Computed values

crystal  functional  remark  nearest-neighbor Ga distance at the saddle point of the minimum-barrier hop [Å]  height h at the TS of the most favorable hop, above the top atom of the clean surface [Å]  Bader charge at the transition state of the lowest-barrier hop [e]  adatom local spin magnetic moment, magnitude, by Hirshfeld analysis at the saddle of the minimum-barrier hop [μB]
individual O atom on an uncovered GaAs(110) substrate  r²SCAN+rVV10  the saddle lies beneath the surface  1.89  -1.80  -1.21  0.08